Simulation summary

Q: What does HSE06-D3(BJ)//r²SCAN+rVV10 give for an inhibitor layer of FC6H4NH2 (bound by FC6H4NH2 + OH* → C6H5NF* + H2O) on amorphous SiO₂ surface with an OH density of 4.1 nm⁻² (1.45 nm² cell) (remark: r2SCAN+rVV10 missed its lab check on layers' densities and losses; one patch of a glass that a learned potential made; the full layer is unfavourable at 200 °C and 100 Pa; the slab has a lower form; this layer may not form)?
A: The saturation coverage, until sites run out or further molecules gain over 0.6 eV less than the first is 3.4 molecules per nm².